Computed values

With r2SCAN+rVV10, we obtain for the (100) rock-salt scandium bismuthide surface (ScBi termination above ScBi) a tensile surface stress averaged over directions of 1.3 N/m. With r2SCAN with HSE06 band edges, we obtain for a Ti vacancy in Ruddlesden-Popper strontium orthotitanate a transition level above valence band (-3/-4) of 1.99 eV and a transition level below conduction band (-3/-4) of 1.53 eV. Calculations on Pr on Cu's site in Cu6TaNbSe8 (F-43m) with r2SCAN with HSE06 band edges (remark: further charges may be stable; 4f levels left out) yield a transition level above valence band (+2/+1) of 0.74 eV, a transition level below conduction band (+2/+1) of 1.56 eV, a transition level above valence band (+1/0) of 1.65 eV and a transition level below conduction band (+1/0) of 0.65 eV. Calculations on the (111) CsCl-type LaHg surface (La termination above Hg and, on the other side, Hg termination above La) with DFT-r2SCAN yield a mean surface energy of 0.88 J/m² and a mean tensile surface stress averaged over directions of 0.9 N/m. Calculations on a S vacancy in BiSnBS4 (P21) (Wyck. 2a, frac. coords. 0.1 0.48 0.92, most defect-favoring growth limit) with r2SCAN+rVV10 with HSE06 band edges (remark: further charges may be stable) yield a formation energy with Fermi level in mid gap of 1.40 eV. With r2SCAN+rVV10, we obtain for a pair of Pb_Se and Se_Pb antisite defects in lead diselenide (PbSe2) (I4/mcm) (charge: 0) an energy to exchange two nearby atoms of 2.08 eV. Calculations on a C-on-O substitution in CaPdP2O7 (Imma) (16j site at (0.22, 0.14, 0.44)) with r2SCAN with HSE06 band edges (remark: further charges may be stable) yield a transition level above valence band (0/-1) of 1.57 eV and a transition level below conduction band (0/-1) of 0.81 eV. With DFT-r2SCAN, we obtain for the (100) α-diniobium carbide surface (Pnma) (Nb termination above C) a tensile surface stress averaged over directions of 2.4 N/m.